Calculated properties

Crystal & Symmetry & Case & Functional & Remark & Ir-Si bond length (4 nearest Si atoms) [Å] & Radial force constant k$_r$ between Ir and each of its 4 nearest Si neighbours [eV/Å²] \\
\hline
diamond cubic Si & Fd-3m & Ir on Si's site, charge +1 & HSE06 & from a small supercell, whose images affect the defect strongly & 2.33 & 9.9 \\